First-principles data

At the r²SCAN level, HgCdI4 in P-1, triclinic shows a density of 5.66 g/cm³, an energy above competing phases of 21 meV/atom and a cohesive energy of 1.62 eV/atom.
According to r2SCAN+U, CoSnTa2O8 in Cmmm, orthorhombic has a density of 7.93 g/cm³ and an energy above competing phases of 28 meV/atom.